DD-PBE0 predicts that N occupying the oxygen site in a-InGaZnO4 cooled from the melt at 3 K/ps (O site with d(O–Zn) = 1.99 Å and d(O–In) = 2.03, 2.05 Å in the defect-free cell) (remark: a learned potential made the glass; not checked against measurements, and a related check on crystals missed; one site in one model) has an energy of the oxygen vacancy filling reaction with half a molecule of N2 (defect charge 0 unfilled and -1 filled, Fermi level at the conduction band minimum, negative if favoured) of 0.63 eV and an energy of the oxygen vacancy filling reaction with half a molecule of N2 (defect charge +2 unfilled and -1 filled, Fermi level at the conduction band minimum, negative if favoured) of -1.02 eV.